Computed values

Ga2AlAs3 (space group P3m1), -2.4% biaxial strain in the (10-10) plane by HSE06 => calculated lowest direct band-gap energy E_dir 1.421 eV
Na2Zn2CSe (space group #99), +3% axial strain along [110] at fixed cross-section by PBEsol => mean nearest-neighbour (NN) spacing 2.446 angstrom, minimum first-shell distance around Se 2.792 angstrom, longest center-to-vertex distance in the Se coordination polyhedron 2.871 angstrom
In2GaAlS6 (space group R3) by MACE-MPA-0 (machine-learned potential) => elastic stiffness c44 11.47 GPa
Hf2TiN3 (space group #164), (0001) plane strained biaxially by +3% by PET-OMAD-S (machine-learned potential) => ΔE vs. the undeformed cell 21.98 meV per atom, mean in-plane stress (negative in compression) 10.80 GPa
MnFeO3 (space group #161) by r²SCAN => total magnetic moment per atom 1.60 μB per atom
Rb4FeSbCl12 (space group #123), (001) plane strained biaxially by -3% by PBE => volume 30.2 Å3/atom
rock-salt LuSe by PET-OMat-S (machine-learned potential) => elastic stiffness c11 201.0 GPa, elastic stiffness c12 32.19 GPa, elastic stiffness c44 0.22 GPa
HfZrTi2Si4 (space group Pm), +3.6% biaxial strain in the (001) plane, other dimensions held by PBE => mean density of states in a window of roughly ±0.2 eV centred on E_F 0.321 states/eV per atom, ΔE vs. the undeformed cell 42.45 meV per atom, mean in-plane stress (negative in compression) 10.58 GPa
Nb5CN4 (space group #166), under an applied pressure of 9 GPa by LDA => calculated VBM–CBM gap 0.00 eV
YAuTi2O6 (space group #31) by PW91 => calculated lowest direct band-gap energy E_dir 1.367 eV
MgY2NiAg (space group Cmmm), +4.5% biaxial strain in the (100) plane, other dimensions held by BLYP => calculated VBM–CBM gap 0.00 eV
Ga4TeSeS2 (space group #156) by LDA (remark: without LO-TO splitting) => top zone-centre optical mode 331 cm-1